Computed values

With r2SCAN on r2SCAN+rVV10 geometries, we obtain for substitutional Y on the Hf site with a paired O vacancy at the 180° domain boundary on the (100) plane in polar Pca2₁ HfO$_{2}$ (wall without tetragonal-mode reversal or polar-layer shift, moving with O kept inside its metal tetrahedron, one q = +1 complex per 51 Å² of wall, located at (0, 0, 0) and (0.25, -0.25, -0.25) in the non-polar parent cell, 3-fold O site) (remark: not checked against measurements; depends on the cell's width) a barrier for the same area of wall without the defect of 0.321 eV.

With r2SCAN meta-GGA, we obtain for substitutional arsenic on the magnesium site in sellaite (magnesium fluoride) (remark: this charge state isn't settled) a distance from the As atom to its nearest neighbour, F (charge +3) of 1.74 Å and a displacement of the As atom from the lattice site (charge +3) of 0.00 Å.

With r2SCAN on r2SCAN+rVV10 geometries, we obtain for an N atom (bonded to 2 H, and to Si of the surface) of intact adsorbed NH2 on clean NiSi(010) slab (Miller indices referred to the Pnma cell with b shortest) (adsorbed at a surface density of 0.89 × 10¹⁴ per cm²) (remark: the thin slab distorts; the surface is metastable, as it has a lower form) a Bader charge of N (ground state) of -1.64 e, a Bader charge of N (with the core hole, counting its charge) of -1.44 e and an adsorbate's gain of Bader electrons with the core hole (which overstates the charge transfer) of 0.33.

Calculations on Mg on Zn's site next to Si on Ga's site in InGaZnO4 in P2/m (Ga and Zn ordered in rows, charge +1, C1 symmetry, local vibrational mode: the highest of 4, mainly a stretch of O-Si) with HSE06 at r2SCAN's lattice (remark: its lab check passed, but had no case like this) yield a harmonic wavenumber of 920 cm-1.

Calculations on a Zn atom (bonded to 1 H at 1.68 Å and 3 O at 1.92 to 2.06 Å; bonded to the added H; 0.3 Å into the amorphous InGa3Zn2O8 from the interface) at an O vacancy with added 2 H (charge +2; 0.9 Å into the amorphous InGa3Zn2O8 from the interface) in a stack of amorphous InGa$_{3}$Zn$_{2}$O$_{8}$ capped with amorphous Al$_{2}$O$_{3}$ with r2SCAN ΔSCF on HSE06 geometries (remark: atoms' shifts narrowly missed their lab check; one small model of the interface; includes a wider rearrangement of the stack) yield a core-level Zn 2p binding-energy shift (relative to the same atom without the defect) of 0.87 eV.

Calculations on the gas-phase protolysis Ru(EtCp)2 + CH3OH → Ru(CH3O)(EtCp) + EtCpH (EtCpH: 1-ethylcyclopentadiene) with transition-state theory with Eckart tunneling on r2SCAN-D4//ωB97X-D3(BJ) (remark: the same calculation in ωB97M-V missed its lab check on rates) yield a log10 of the rate constant in cm³ molecule⁻¹ s⁻¹ (100 °C, high-pressure limit) of -39.9, a log10 of the rate constant in cm³ molecule⁻¹ s⁻¹ (200 °C, high-pressure limit) of -33.1, a log10 of the rate constant in cm³ molecule⁻¹ s⁻¹ (300 °C, high-pressure limit) of -29.2 and a log10 of the rate constant in cm³ molecule⁻¹ s⁻¹ (400 °C, high-pressure limit) of -26.9.

Calculations on a pair made of a nitrogen interstitial and substitutional sulfur on the oxygen site in monoclinic hafnium oxide in P2$_{1}$/c (charge state -3, at the O site coordinated by 3 Hf at 2.04–2.14 Å) with r2SCAN meta-GGA (remark: such values missed their lab check, which had only other elements; the frozen core may make Hf's shifts 10 to 20% too large) yield an initial-state Hf 4f binding-energy shift from the perfect crystal (one atom 1.9 Å from the defect's centre) of -0.99 eV, an initial-state Hf 4f binding-energy shift from the perfect crystal (one atom 2.0 Å from the defect's centre) of -0.81 eV, an initial-state Hf 4f binding-energy shift from the perfect crystal (one atom 2.3 Å from the defect's centre, the lower in value of 2 sorts there) of -0.87 eV, an initial-state Hf 4f binding-energy shift from the perfect crystal (one atom 2.3 Å from the defect's centre, the higher in value of 2 sorts there) of -0.68 eV, an initial-state Hf 4f binding-energy shift from the perfect crystal (one atom 3.9 Å from the defect's centre) of -0.69 eV and an initial-state Hf 4f binding-energy shift from the perfect crystal (one atom 4.7 Å from the defect's centre) of -0.58 eV.

Calculations on the gas-phase reaction Ni(C2Me2)(CO)3 → Ni(C2Me2)(CO)2 + CO (C2Me2: 2-butyne) with a collision-limit estimate on r2SCAN-D4//PBE0-D3(BJ) (remark: not checked against measurements) yield a log10 of an upper bound on the high-pressure rate constant in s⁻¹ (200 °C) of 9.8, a log10 of an upper bound on the high-pressure rate constant in s⁻¹ (300 °C) of 11.0 and a log10 of an upper bound on the high-pressure rate constant in s⁻¹ (400 °C) of 11.8.